Computed values

With r2SCAN, we obtain for 193Ir Mössbauer spectroscopy of Y<sub>3</sub>Ir<sub>2</sub> (space group R-3c, no. 167) an iridium isomer shift referenced to metallic iridium of 2.83 mm/s.